the reaction Ir(cod)(Cp)* → Ir(cyclo[CCH2CH2CHCHCH2CH2CH])(Cp)* + H* on Ir(211) precovered with 1.6 (Cp) per nm² (1.82 nm² cell, cod: 1,5-cyclooctadiene) was studied in r²SCAN+rVV10//rev-vdW-DF2 (remark: the same calculation in rev-vdW-DF2 missed its lab check on clean surfaces' barriers; the barrier may be far too high, as the path may not begin at the reactant's lowest pose; any barrier to entering the layer is left out), where its E_a,app (from the gas-phase reactant) equals -2.78 eV.
Within r2SCAN meta-GGA, a Co dopant on an Y site (Co_Y) in cubic Y2O3 [Ia-3] (on the Y site with 6 O neighbours at a mean 2.28 Å, net spin 4 μB at charge 0 and 3 μB at charge -1) (remark: the carrier changes its orbital on the way; a real capture probably passes through an excited state; the host also self-traps holes; from an extrapolated curve; such barriers missed their lab check, and real ones can be far lower) is found to have a classical barrier for hole capture at charge state -1 (configuration-coordinate diagram) of 0.17 eV.
an As vacancy with added N near the interface of Al2O3 on Ga-terminated GaAs(001) (1.7 Å into the GaAs from interface 1, the upper cation-terminated (001) face of GaAs against Al2O3) was studied in HSE06 hybrid DFT (remark: one site in one model), where its net spin magnetic moment in charge state -1 equals 1 μ_B, its closest-neighbor bond length of the N atom, to Ga, charge state -1 equals 1.925 angstrom, its IAO charge of the N atom, charge state -1 equals -0.85 e and its max. Hirshfeld spin per atom (Ga, q = -1) equals 0.47 μ_B.
The reaction N2H4 → NH2* + NH2* (dissociative adsorption) on bare Au(111) (1.16 nm² cell) was studied in transition-state theory on r²SCAN+rVV10 (remark: this method missed its lab check on barriers), where its log10 of the rate in s⁻¹ per unoccupied site for gas-phase reactant at 1 Torr crossing the barrier at 200 °C equals -3.2, its log10 of the rate in s⁻¹ per unoccupied site for gas-phase reactant at 1 Torr crossing the barrier at 300 °C equals -2.2, its log10 of the rate in s⁻¹ per unoccupied site for gas-phase reactant at 1 Torr crossing the barrier at 400 °C equals -1.5, its log10[k(100 °C)/s⁻¹], starting from the adsorbed state equals -4.9, its log10[k(200 °C)/s⁻¹], starting from the adsorbed state equals -1.2 and its log10[k(300 °C)/s⁻¹], starting from the adsorbed state equals 1.2.
Mo self-diffusion along the coincidence interface of Mo(110) with two sheets of graphene (matched at 16:22 surface cells, rotated by 6.2°, graphene strained by -0.1% and -2.6%) was studied in RPBE+D4 (remark: the same calculation in r2SCAN missed its lab check; an idealized interface; its electronic state is unsure; its dispersion energy is unsure), where its [-111] diffusion activation energy, migration plus any defect formation equals 3.07 eV, its [1-12] diffusion activation energy, migration plus any defect formation equals 3.07 eV and its minimum activation energy over directions, referenced to bulk diffusion equals -1.48 eV.
Within BEEF-vdW on rescaled rev-vdW-DF2 geometries, Zn substituting for one Ti atom in the first layer of the Ti(0001) surface (remark: the same calculation in rev-vdW-DF2 missed its lab check on pure metals; magnetic, but relaxed without spin) is found to have an E_f(Zn_Ti) with respect to solid Zn and Ti of -0.91 eV and an energy of the impurity at this site relative to the same kind of site 4.5 Å deep (negative means more stable here) of -0.58 eV.
Within r²SCAN+rVV10, the etch step *WOF + *F → WOF2(g) (the W is an adatom, and takes F from the terrace) on W(110) with 0.9 F per nm² on its terrace (1.13 nm² cell) is found to have a tungsten-fluorine distance in the transition-state geometry, for the bond that forms of 2.80 angstrom and a lower bound on the barrier's imaginary frequency along the reaction coordinate at the transition state of 80 cm^-1.
A free-standing 0.57 nm thick (001) film of TaP [I41md] (4 atomic layers, unlike faces with the top one Ta-terminated, with 9 Cl atoms/nm² adsorbed in an ordered layer on the top face) was studied in r2SCAN meta-GGA, where its N(E_F) per atom of the conductor equals 0.537 states/(eV atom).
the reaction Sc(N(CH3)2)3(g) + SiH4(g) → ScSi(s) + CH3NCH2(g) + 2 HCN(g) + 7/2 H2(g) + 2 CH4(g) was studied in r²SCAN+rVV10//rev-vdW-DF2 (remark: this method missed its lab check, putting depositions too far uphill), where its E_elec(products) − E_elec(reactants) equals 3.18 eV, its free energy change of the reaction at 200 °C, 1 bar of each gas equals -1.60 eV, its free energy change of the reaction at 300 °C, 1 bar of each gas equals -2.46 eV and its free energy change of the reaction at 400 °C, 1 bar of each gas equals -3.31 eV.
antipolar Pbca-ZrO2 with 12.5% of the host cations replaced by gallium and 3.12% of the oxygen sites left vacant to compensate (clamped to the polar phase's (111) plane at 0% biaxial strain, in its own lowest orientation, one quasi-random Zr28Ga4O62 cell) was studied in DFT-LDA (remark: not checked against measurements; the polar phase is strongly distorted), where its relative energy with respect to the ferroelectric Pca2_1 film equals 25.8 meV per formula unit.
Mn on the Al site at the coincidence interface between IrAl(110) and Ta-terminated TaN(0001) in the WC structure (one solute atom per 1.14 nm², matched at 9:16 surface cells, rotated by 5.9°, TaN strained by -0.4% and -4.2%) was studied in DFT (PBEsol) (remark: the same calculation in r2SCAN missed its lab check; an idealized interface, with no sites tried inside the TaN; the conductor would break within itself first), where its Rice-Wang change in work of separation per solute atom, solute on the IrAl fracture surface (negative if embrittling) equals 0.63 eV.
a C vacancy near the interface of SiO2 on the polar faces of 4H-SiC (model 3) (0.7 Å into the 4H-SiC from interface 2, the C face, (000-1), of 4H-SiC against SiO2, at a site bonded to 4 Si) was studied in r2SCAN meta-GGA (remark: one site in one model; a metastable level in HSE06; the defect moves or rebonds away from this site; not converged with the cell's size; the same calculation in HSE06 missed its lab check), where its (+2/+1) charge transition level above the VBM of 4H-SiC equals 2.36 eV.
A H–Ca defect pair (H_i–Ca_Al) in alpha-Al2O3 [R-3c] (charge +2, spin 1, about C1 symmetry, nucleus: Al with 6 O at 1.80 to 2.19 Å, 2.19 Å from the atom with the most spin) was studied in r²SCAN on HSE06 geometries, where its quadrupole coupling constant C_Q(²⁷Al) equals -6.55 MHz and its Voronoi atomic spin population ρ equals -0.005 electrons.
Within r²SCAN+rVV10, the band of the wag of NH2 bonded to N (mixed with the antisymmetric Mo-Cl stretch of Cl bonded to Mo; skeletal bend at Mo bonded to three Cl, N and O; one mode per cell) at the reacting site after the step O-MoCl4* + N2H4 → O-MoCl3(NHNH2)* + HCl (earlier: MoCl5 binds at O-H and loses Cl as HCl) on (101)-oriented alpha-cristobalite SiO2 with 4.9 Q3 Si-OH surface sites per nm² (1.6 nm² cell) (remark: such values missed their lab check in r2SCAN+rVV10; the product may have lower forms) is found to have a harmonic frequency of 458 cm^-1.
the reaction Ni(dmap)2* → Ni(CH3N(CH3)CHCH(CH3)O)(dmap)* + H* on Ni/Si-terminated NiSi(111) precovered with 7.8 Ni per nm² (1.54 nm² cell, dmap: 1-dimethylamino-2-propoxide) was studied in harmonic transition-state theory on optB88-vdW//rev-vdW-DF2 (remark: the same calculation in rev-vdW-DF2 missed its lab check on clean surfaces' barriers; may be too fast, as any rise to the separated fragments isn't counted), where its log10 of the rate constant of the forward reaction in s⁻¹ at 200 °C equals -3.7, its log10 of the rate constant of the forward reaction in s⁻¹ at 300 °C equals -0.8, its log10 of the rate constant of the forward reaction in s⁻¹ at 400 °C equals 1.2 and its reactive sticking coefficient at 300 °C (log10) equals 0.0.
the reaction Pt(acac)2(g) + 6/5 (CH3)2NNH2(g) → Pt(s) + 6/5 CH3NCH2(g) + 12/5 C2H2(g) + 6/5 HCN(g) + 4 CO(g) + 29/5 H2(g) (acac: acetylacetonate) was studied in r²SCAN+rVV10//rev-vdW-DF2 (remark: this method missed its lab check, putting depositions too far uphill), where its E_elec(products) − E_elec(reactants) equals 14.31 eV, its free energy change of the reaction at 200 °C, 1 bar of each gas equals 3.72 eV, its free energy change of the reaction at 300 °C, 1 bar of each gas equals 1.91 eV and its free energy change of the reaction at 400 °C, 1 bar of each gas equals 0.08 eV.